Calculated properties

orthorhombic SnS [Pnma], neutral sulfur-site vacancy ($\mathrm{V_{S}}$), S-rich growth conditions by HSE06+D3 -> energy of formation 2.58 eV
monoclinic CdSc$_4$Hf(AsO$_4$)$_6$ [Cm], neutral oxygen-site vacancy ($\mathrm{V_{O}}$), O-rich growth conditions by r²SCAN -> energy of formation 2.34 eV
hexagonal Ag$_3$Be$_6$O$_6$(BO$_3$) [P$\bar{6}$2m], neutral oxygen-site vacancy ($\mathrm{V_{O}}$), O-rich growth conditions by HSE -> energy of formation 4.11 eV
monoclinic Pd$_5$Se$_4$ [P2$_1$/c], neutral selenium-site vacancy ($\mathrm{V_{Se}}$), Se-rich growth conditions by r²SCAN -> energy of formation 1.84 eV
tetragonal LiCrTiO$_4$ [P4$_1$22], neutral oxygen-site vacancy ($\mathrm{V_{O}}$), O-rich growth conditions by r2SCAN+U -> energy of formation 5.53 eV
monoclinic Li$_2$ScHfN$_3$ [P2/m], neutral nitrogen-site vacancy ($\mathrm{V_{N}}$), N-rich growth conditions by r²SCAN -> energy of formation 3.93 eV
triclinic TiSn$_3$Ge$_4$O$_{12}$ [P$\bar{1}$], neutral titanium-site vacancy ($\mathrm{V_{Ti}}$), Ti-rich growth conditions by r²SCAN -> energy of formation 9.83 eV
orthorhombic Gd$_2$HfO$_5$ [Cmcm], neutral hafnium-site vacancy ($\mathrm{V_{Hf}}$), Hf-rich growth conditions by r²SCAN -> energy of formation 15.66 eV